According to DFT (r2SCAN), HfCe2Na3S6 (space group C2/m, monoclinic) has a cell volume per atom of 23.0 Å3/atom.
According to DFT (r2SCAN), Pt5FeAs (space group P4/mmm, tetragonal) has a cell volume per atom of 15.6 Å3/atom.
According to DFT (r2SCAN), Pt6Ni5Zr (space group Cmmm, orthorhombic) has a cell volume per atom of 13.9 Å3/atom.
At the DFT (r2SCAN) level, InMgHo (space group P-62m, hexagonal) shows a cell volume per atom of 24.9 Å3/atom.